Calculated properties

[r²SCAN] Ag3Au2PdSn8 in Pm: D(E) averaged from about 0.4 eV below to about 0.4 eV above EF = 0.375 states/eV per atom, energy of mixing ΔE_mix (reference states: Pd2AuSn4 and Ag2AuSn4, both in space group R-3m) = 7.098 meV per atom
[PBEsol] AlCoCu6 in R-3m, (11-20) face, d_slab = 4.0 Å: work function Φ = 4.7 eV
[PBEsol] Sr2In3Bi2 in C2/m, (100) surface, 11.2 Å film: calculated VBM–CBM gap = 0.0 eV
[r²SCAN] Ca2Pt3AlSi4 in C222, Pd substituting for Pt (4-fold site), 1 in 9: energy of substitution = 0.5 eV
[PBEsol] Pb8Se3Te5 in P-4m2, neutral Se vacancy (site 1 of 2), 32-atom cell: calculated E_LUMO − E_HOMO = 0.000 eV
[r²SCAN] Au2CaPd3 in R-3m, (0001) face, d_slab = 7.0 Å: D(E) averaged from about 0.2 eV below to about 0.2 eV above EF = 0.455 states/eV per atom
[PBE0] scheelite SrWO4 in I41/a, Ir substituting for W, 1 in 4 (remark: doubtful): calculated maximum bandgap in the neighbourhood of the Fermi energy = 2.542 eV
[HSE12s] ScRu6P4 in P-6m2, neutral H interstitial, 33-atom cell: D(E) averaged from about 0.4 eV below to about 0.4 eV above EF = 0.281 states/eV per atom
[r²SCAN+SOC] Si7Sn3 in Imm2, bismuth-for-silicon substitution (site 1 of 7), site fraction 1/21: D(E) averaged from about 0.4 eV below to about 0.4 eV above EF = 0.150 states/eV per atom
[HSE06] CoMo2Ni2Si4 in P-3m1, (11-20) face, d_slab = 7.5 Å (remark: doubtful: it includes the strain energy of another functional's geometry): surface formation energy = 2.0 J/m^2
[MACE-MPA-0 (machine-learned potential)] Nb3V2W3 in Cmmm: bulk modulus = 234 GPa
[PBEsol] In8N3As5 in I-4m2, Se substituting for As (site 1 of 2), 1 in 10: energy of substitution = -1.0 eV